PBEsol on HSE06 geometries predicts that the F_{O}–Al_{Zr} complex in hafnium zirconium oxide HfZrO4 (Pc, no. 7) (polar orthorhombic phase, Hf and Zr in alternate (001) planes, charge -1, spin 1/2, on the O site with 1 Hf and 2 Zr at a mean 2.11 Å, about C1 symmetry, nucleus: Zr with 6 O at 2.08 to 2.44 Å and 1 F at 2.47 Å, with the most spin) has a Voronoi spin population of the atom of 0.344 electrons.
PBEsol on HSE06 geometries predicts that the In_{Sn}–Ga_{Sn} complex in cassiterite (O2Sn) (charge -1, spin 1/2, about Cs symmetry, nucleus: Sn with 6 O at 2.01 to 2.16 Å, 2.16 Å from the atom with the most spin) has a Voronoi spin population of the atom of -0.006 electrons.
HSE06 predicts that the Ti_{Si}–As_{Si} complex in 4H-CSi (4H polytype, charge 0, spin 1/2, on the hexagonal site of Si and the quasi-cubic site of Si, about Cs symmetry, nucleus: Si with 4 C at 1.83 to 1.90 Å, 3.11 Å from the atom with the most spin, mean of 2 alike) has a Voronoi spin population of the atom of 0.007 electrons, a s-orbital spin population in the atom's PAW sphere of 0.002 electrons and a l = 1 component of the spin population in the atom's PAW sphere of 0.003 electrons.
DD-PBE0 on HSE06 geometries gives La on Hf's site in HfO2 (Pca21) (charge 0, spin 1/2, about C1 symmetry, nucleus: Hf with 7 O at 2.03 to 2.27 Å, 4.01 Å from the atom with the most spin) (remark: a lower, rearranged state exists; the electron may be partly the host's own) a Voronoi spin population of the atom of 0.008 electrons.
PBEsol on HSE06 geometries gives the Si_{Zr}–Hf_{Zr} complex in monoclinic O2Zr (charge -1, spin 1/2, about C1 symmetry, nucleus: Hf with 7 O at 2.04 to 2.26 Å, part of the defect, 3.45 Å from the atom with the most spin) a Voronoi spin population of the atom of 0.011 electrons.
DD-PBE0 on HSE06 geometries gives the F_{i}–Se_{Si} complex in Si-I (charge 0, spin 1/2, about Cs symmetry, nucleus: Si with 3 Si at 2.34 to 2.35 Å and 1 Se at 2.42 Å, with the most spin, mean of 2 alike) (remark: probably depends on the cell's size; sensitive to the k-mesh) a Voronoi spin population of the atom of 0.060 electrons.
PBEsol on HSE06 geometries gives the H_{i}–Al_{Si} complex in hafnon (HfO4Si) (charge -1, spin 1/2, about C1 symmetry, nucleus: Si with 4 O at 1.63 to 1.64 Å, 1.95 Å from the atom with the most spin) (remark: this charge is never the stable one) a Voronoi spin population of the atom of 0.008 electrons.
r2SCAN on HSE06 geometries gives the Zr_{La}–Hf_{La} complex in hexagonal La2O3 (charge +1, spin 1/2, about Cs symmetry, nucleus: La with 7 O at 2.39 to 2.65 Å, 4.0 Å from the atom with the most spin, mean of 2 alike) (remark: this charge is never the stable one) a Voronoi spin population of the atom of 0.007 electrons.
DD-PBE0 on HSE06 geometries predicts that the point defect Cu_{Ge} in diamond-cubic Ge (Fd-3m, no. 227) (at the measured lattice, charge -1, spin 1, about C3v symmetry, nucleus: Ge with 1 Cu at 2.35 Å and 3 Ge at 2.44 to 2.46 Å, 2.35 Å from the atom with the most spin, mean of 3 alike) (remark: the ground state is unsure; probably depends on the cell's size; sensitive to the k-mesh) has a Voronoi spin population of the atom of 0.141 electrons.